First-principles data

one zirconium atom on free-standing monolayer 1H-MoTe₂ with oxygen in place of one tellurium of the upper face, at its deepest site by r²SCAN+rVV10 (remark: at its deepest site the atom has taken the place of one Mo, which it pushed off) => r_min(Zr–Te) 2.76 angstrom